formula	symmetry	system	functional	result
ZrBrClI2	C2	-	rev-vdW-DF2	average volume per atom 35.4 Å^3/atom
Ba2UCuO6	I4/m	(100) surface, 5.7 Å film	HSE	net magnetization 0.10 Bohr magnetons per atom